a-SiO2 slab with 4.1 surface OH per nm², reaction C3H9OSi* + H* → C3H10OSi at a full inhibitor layer of (dimethylamino)trimethylsilane (bound by SiMe3(NMe2) + H* → SiC3H9* + C2H7N; 2.8 per nm²), cell footprint 1.45 nm²; transition-state theory on ωB97M-V//r²SCAN+rVV10 (remark: r2SCAN+rVV10 missed its lab check on layers' densities and losses; a lower path may exist; an unconfirmed saddle; one patch of a glass that a learned potential made; the slab has a lower form; with estimated vibrations); Arrhenius activation energy for the forward reaction (250 °C): 1.56 eV; log10 k_fwd (k_fwd in s⁻¹) at 250 °C: -1.6; log10 of the reverse rate constant in s⁻¹ at 250 °C: 10.8
amorphous HfO2 with 6.7 OH per nm², reaction C6H11O* + H* → C6H12O at a full inhibitor layer of 3-hexyne (bound by hexyne + H* → C6H11*; 2.5 per nm²), 1.19 nm² cell; transition-state theory on r²SCAN+rVV10 (remark: this method missed its lab check on layers' densities and losses; one patch of a glass that a learned potential made); Arrhenius activation energy for the forward reaction (250 °C): 0.55 eV; decadic logarithm of the prefactor k0 (in s⁻¹) for the forward step at 250 °C: 13.6; log10 k_fwd (k_fwd in s⁻¹) at 250 °C: 8.2; log10 of the reverse rate constant in s⁻¹ at 250 °C: 11.9; Arrhenius desorption energy E_des of the gaseous product, T = 250 °C: 1.19 eV; log10 of the prefactor of desorption of the gaseous product in s⁻¹ at 250 °C: 18.1
a-Al2O3 slab with 7.2 surface OH per nm², reaction C5H15N2OSi* + H* → C5H16N2OSi at a full inhibitor layer of tris(dimethylamino)(methyl)silane (bound by SiMe(NMe2)3 + H* → SiC5H15N2* + C2H7N; 1.8 per nm²), cell footprint 1.11 nm²; transition-state theory on rev-vdW-DF2//r²SCAN+rVV10 (remark: r2SCAN+rVV10 missed its lab check on layers' densities and losses; one patch of a glass that a learned potential made; the slab has a lower form); Arrhenius activation energy for the forward reaction (250 °C): 0.58 eV; log10 k_fwd (k_fwd in s⁻¹) at 250 °C: 8.4; log10 of the reverse rate constant in s⁻¹ at 250 °C: 12.6; Arrhenius desorption energy E_des of the gaseous product, T = 250 °C: 0.99 eV; log10[k_des(product) (s⁻¹)] at 250 °C: 9.3